First-principles data

[transition-state theory on rev-vdW-DF2] F_1 on clean RuO2(110) (remark: the same calculation in r2SCAN+rVV10 missed its lab check on barriers): hop frequency per pathway in the easiest direction at 25 °C = 0.00079 s⁻¹, hop frequency per pathway in the easiest direction at 100 °C = 1.2 s⁻¹, hop frequency per pathway in the easiest direction at 250 °C = 4800 s⁻¹, hop frequency per pathway in the easiest direction at 400 °C = 490000 s⁻¹
[transition-state theory on PBEsol with r2SCAN+rVV10's prefactor] Nb_1 on Ta(100) (remark: the same calculation in r2SCAN+rVV10 missed its lab check on barriers): hop frequency per pathway in the easiest direction at 25 °C = 0.017 s⁻¹, hop frequency per pathway in the easiest direction at 100 °C = 12 s⁻¹, hop frequency per pathway in the easiest direction at 250 °C = 22000 s⁻¹, hop frequency per pathway in the easiest direction at 400 °C = 1.4e+06 s⁻¹
[transition-state theory on PBEsol with r2SCAN+rVV10's prefactor] Nb_1 on Mg(0001) (remark: the same calculation in r2SCAN+rVV10 missed its lab check on barriers; only a scale, as the barrier is under 3 kT): hop frequency per pathway in the easiest direction at 25 °C = 4.7e+11 s⁻¹, hop frequency per pathway in the easiest direction at 100 °C = 5.8e+11 s⁻¹, hop frequency per pathway in the easiest direction at 250 °C = 7.5e+11 s⁻¹, hop frequency per pathway in the easiest direction at 400 °C = 8.6e+11 s⁻¹
[transition-state theory on rev-vdW-DF2 with r2SCAN+rVV10's prefactor] single In adatom on bare CoSi2(111), ending in a Si-Co-Si trilayer (remark: the same calculation in r2SCAN+rVV10 missed its lab check on barriers): hop frequency per pathway in the easiest direction at 25 °C = 2.5e+06 s⁻¹, hop frequency per pathway in the easiest direction at 100 °C = 4.1e+07 s⁻¹, hop frequency per pathway in the easiest direction at 250 °C = 1e+09 s⁻¹, hop frequency per pathway in the easiest direction at 400 °C = 5.9e+09 s⁻¹
[transition-state theory on r2SCAN+rVV10] Sn_1 on Au(111) (remark: this method missed its lab check on barriers): hop frequency per pathway in the easiest direction at 25 °C = 1.5e+10 s⁻¹, hop frequency per pathway in the easiest direction at 100 °C = 3.9e+10 s⁻¹
[transition-state theory on PBEsol with r2SCAN+rVV10's prefactor] isolated W adatom on Mo(110) with 25% Ta in the top layer (remark: not checked against measurements; the added element's arrangement is assumed): hop frequency per pathway in the easiest direction at 25 °C = 6.1e-11 s⁻¹, hop frequency per pathway in the easiest direction at 100 °C = 2e-06 s⁻¹, hop frequency per pathway in the easiest direction at 250 °C = 0.29 s⁻¹, hop frequency per pathway in the easiest direction at 400 °C = 200 s⁻¹
[transition-state theory on PBEsol] Al/Rh(111) (single adatom, 3% biaxial compression) (remark: not checked against measurements): hop frequency per pathway in the easiest direction at 25 °C = 8.4e+09 s⁻¹, hop frequency per pathway in the easiest direction at 100 °C = 2.9e+10 s⁻¹, hop frequency per pathway in the easiest direction at 250 °C = 1.2e+11 s⁻¹
[transition-state theory on PBEsol with r2SCAN+rVV10's prefactor] single Sn adatom on 4H-SiC(0001), with one H on each top Si atom (remark: the same calculation in r2SCAN+rVV10 missed its lab check on barriers): hop frequency per pathway in the easiest direction at 25 °C = 8.1e+09 s⁻¹, hop frequency per pathway in the easiest direction at 100 °C = 1.9e+10 s⁻¹
[transition-state theory on r2SCAN+rVV10] Au_1 on Nb(110) (remark: this method missed its lab check on barriers): hop frequency per pathway in the easiest direction at 25 °C = 800000 s⁻¹, hop frequency per pathway in the easiest direction at 100 °C = 1.3e+07 s⁻¹, hop frequency per pathway in the easiest direction at 250 °C = 3e+08 s⁻¹, hop frequency per pathway in the easiest direction at 400 °C = 1.7e+09 s⁻¹
[transition-state theory on RPBE with PBEsol's prefactor] a single Ti adatom on Zr(0001) (remark: the same calculation in r2SCAN+rVV10 missed its lab check on barriers; the slab's magnetism may be an artefact; only a scale, as the barrier is under 3 kT): hop frequency per pathway in the easiest direction at 25 °C = 1.3e+12 s⁻¹, hop frequency per pathway in the easiest direction at 100 °C = 1.4e+12 s⁻¹, hop frequency per pathway in the easiest direction at 250 °C = 1.4e+12 s⁻¹, hop frequency per pathway in the easiest direction at 400 °C = 1.4e+12 s⁻¹
[transition-state theory on RPBE with r2SCAN+rVV10's prefactor] isolated Co atom on Pt(111) precovered with 1/4 monolayer of C (remark: not checked against measurements; the added element's arrangement is assumed): hop frequency per pathway in the easiest direction at 25 °C = 44 s⁻¹, hop frequency per pathway in the easiest direction at 100 °C = 6800 s⁻¹, hop frequency per pathway in the easiest direction at 250 °C = 2.2e+06 s⁻¹, hop frequency per pathway in the easiest direction at 400 °C = 5.2e+07 s⁻¹
[transition-state theory on RPBE with r2SCAN+rVV10's prefactor] a single Al adatom on Al(111) with Mg in a quarter of its top layer (remark: not checked against measurements; the added element's arrangement is assumed): hop frequency per pathway in the easiest direction at 25 °C = 190 s⁻¹, hop frequency per pathway in the easiest direction at 100 °C = 28000 s⁻¹, hop frequency per pathway in the easiest direction at 250 °C = 7.9e+06 s⁻¹, hop frequency per pathway in the easiest direction at 400 °C = 1.8e+08 s⁻¹